underdense amorphous InGaZnO4 of density 4.75 g/cm³, O atom (bonded to 1 Ga and 2 Zn; 3.50 Å from the defect) at an O vacancy holding one H (charge -1; as H on metal; the missing O was bonded to 1 Ga and 2 Zn; nearest metals Ga at 1.8 Å, Zn at 2.3 Å, Zn at 2.7 Å, In at 3.1 Å and Ga at 3.8 Å) by r²SCAN (remark: such values missed their lab check; a learned potential made the glass; metals trap two of the electrons, and in HSE06 such forms are almost never as stable as charge +1) → quadrupole coupling C_Q of ¹⁷O 4.73 MHz, field-gradient asymmetry η 0.66